First-principles data

- CdFe2I2Br6 [P-3]: HSE06 highest Fe on-site moment magnitude within atom-centered spheres 3.88 μB, highest I on-site moment magnitude within atom-centered spheres 0.18 μB, highest Br on-site moment magnitude within atom-centered spheres 0.10 μB
- In2CrWO8 [Cmmm]: r2SCAN+U shifted to the HSE06 gap n_∞ 2.23, high-frequency dielectric constant ε_∞ 4.95, index of refraction at 589 nm 2.33, Δn(λ → ∞) 0.349, birefringence (λ = 589 nm) 0.459, direct optical absorption onset E_onset at 1 μm⁻¹ 3.07 eV
- MnRuZn2 [P4/mmm]: r2SCAN first-neighbor distance r(Mn–Ru) 2.67 Å, d_NN(Zn–Zn) 2.67 Å
- Y2PtGa3 [Cm]: r2SCAN (remark: metallic, and in good metals electrons carry most of the heat) electronic thermal conductivity at 300 K from the Wiedemann–Franz law (PBEsol) 16 W/mK, Pugh's ratio B/G 1.86, speed of longitudinal sound waves 4.56 km s⁻¹, transverse elastic wave velocity v_t 2.55 km s⁻¹, v_m 2.84 km s⁻¹, θ_D 313 K, lower limit of lattice thermal conductivity 0.73 W/mK
- CsTi(SO4)2 [P-1]: r2SCAN+U electron effective mass along a direction 5° from [100] 3.8 m_0, effective mass of electrons (5° from the normal to the a–c plane) 34 m_0
- Y2ZrP3 [I4/mmm]: r2SCAN G-modulus 73.5 GPa, modulus of elasticity 179 GPa, Poisson ratio 0.22, density ρ 4.72 g/cm^3, K 105 GPa, A_U 0.54
- TiPd6Zn5 [P2/m]: r2SCAN mean net atomic charge of Ti from Bader analysis 1.52 e, mean net atomic charge of Pd from Bader analysis -0.59 e, mean net atomic charge of Zn from Bader analysis 0.41 e
- Y5P4Te [Immm]: r2SCAN first-neighbor distance r(Y–P) 2.74 Å, first-neighbor distance r(Y–Te) 2.90 Å